Computed values

compound  system  functional  remark  result
[RuO3(OH)(H2O)] (solvent: water)  trigonal bipyramidal, doublet  ωB97M-V/SMD//B3LYP-D4 with no outer waters  -  HOMO energy -10.285 eV; E(LUMO) (may correspond to a diffuse state) -2.412 eV; solvation energy from a continuum solvent model -78.2 kJ mol⁻¹; dipole moment 5.15 D
cubic TaC  -  r²SCAN+rVV10//rev-vdW-DF2  not checked against measurements  heat of formation at 298 K from harmonic phonons -0.743 eV/atom
rocksalt MgO  I4/mmm phase, (001) film, biaxial strain of -2%  r²SCAN+rVV10  not checked against measurements  oxygen character of the valence-band-edge states 0.98; O character of the CBM 0.51; Mg character of the CBM 0.49
gaseous Zn(EtCp)2  -  PBE0-D3(BJ)  -  dipole moment 1.39 D; HOMO level -5.68 eV; theoretical HOMO/LUMO gap, ΔEH-L 5.25 eV; E_ZPE 732.4 kJ mol⁻¹; standard molar entropy S°_m(298 K) 536 J/(mol K); harmonic frequency of the strongest IR band 793 cm⁻¹
a free-standing (001) film of 6 cation layers cut from polar orthorhombic (Pca21) HfO2  polar axis c, with 2 × (F⁻ added on the positive face and O replaced by F on the negative face) per 26 Å² cell, faces named by its polarization as cut  PBEsol on r²SCAN+rVV10 geometries  not checked against measurements  total energy of the corresponding bulk phase relative to the bulk m-phase (P21/c) 60.0 meV per cation
amorphous Ga2O3  O atom (bonded to 3 Ga; to 4 Ga without the defect; 3.82 Å from the defect) at an O vacancy holding one H (charge +1; as H on metal; the missing O was bonded to 3 Ga; nearest metals Ga at 1.8 Å, Ga at 1.8 Å, Ga at 2.6 Å, Ga at 3.1 Å and Ga at 3.4 Å)  DFT-r2SCAN  not checked against measurements; a learned potential made the glass; without the cell's charged background, about 0.2 eV higher per unit of positive charge; with the core hole its sign may differ  initial-state chemical shift of the O 1s binding energy from its mean in the defect-free film -0.23 eV; defect-induced initial-state shift in the O 1s binding energy of the same atom 0.20 eV
gaseous ZrH2F  name: fluorodihydridozirconium  ωB97M-V without VV10//ωB97X-D3(BJ)  -  dipole moment 1.45 D
CoF + F⁺ + 2e⁻ channel in the electron ionization of gas-phase CoF2  -  CCSD(T)//ωB97X-D3(BJ)  not checked against measurements; a ground state's spin is unsure  reaction threshold energy from thermochemistry at 0 K 22.86 eV
InGaZnO4 (amorphous, low density, 5.53 g/cm³)  O atom (bonded to 1 In and 2 Ga at 1.83 to 2.08 Å), undefected host, quenched structure no. 8  HSE06 on r²SCAN geometries  such values missed their lab check; a learned potential made the glass  C_Q(¹⁷O) 5.04 MHz
BHOC(CF3)(CHC(CF3)(O)) on Rh(111)  -  r²SCAN+rVV10//rev-vdW-DF2  the same calculation in rev-vdW-DF2 missed its lab check; the slab's lower magnetic state isn't used  formation energy with gas-phase BH3, H2O, CH4, HF and H2 molecules as reference 5.75 eV
transition state in the aqueous oxidation of the Ge-Si bond of GeH2(SiH3)-SiH3 (a cluster model of SiGe) by Cl2  3 further explicit waters, etchant at 1 mol/L, one-step oxidation; at this point: Ge-Cl forms, Si-Cl forms, Ge-Si breaks and Cl-Cl breaks  B3LYP-D4/C-PCM  -  length of the Ge–Si bond to the leaving group 2.541 Å; imaginary frequency (absolute value) 149 cm⁻¹; length of the partially formed Ge-Cl bond 2.743 Å; attack angle relative to the bond to the leaving group 64 deg
B-doped wurtzite Al0.75Sc0.25N with B on 8.33% of cation sites  (0001) layer biaxially strained by -1%, one Al32Sc12B4N48 quasirandom cell, no configurational averaging  r²SCAN+rVV10  -  average Bader charge of Al 2.50 e; average Bader charge of B 2.25 e; average Bader charge of Sc 1.88 e; average Bader charge of N -2.32 e